With MACE-MPA-0 (machine-learned potential), we obtain for CsH2AsO4 (P21/m) (+1% uniaxial strain along [100], other dimensions held) an energy relative to the unstrained cell of 0.332 meV/atom and a uniaxial stress, positive in tension of 0.633 GPa.

With PET-OMat-S (machine-learned potential), we obtain for GeSi2P4 (P2_1/m) ((100)-plane biaxial strain: +2.4%, cell clamped out of plane) an energy relative to the unstrained cell of 11.06 meV/atom and a mean in-plane stress, positive in tension of 3.152 GPa.

With EAM (force field), we obtain for Pb3CuZr5 (P6_3/mcm) ((10-10)-plane biaxial strain: +1%, cell clamped out of plane) an energy relative to the unstrained cell of 2.616 meV/atom and a mean in-plane stress, positive in tension of 1.512 GPa.

Calculations on O3-ScNaO2 (+1.2% [0001] uniaxial strain) with PET-MAD-S 1.6+D3(BJ) (machine-learned potential) yield an energy relative to the unstrained cell of 0.928 meV/atom and a uniaxial stress, positive in tension of 2.107 GPa.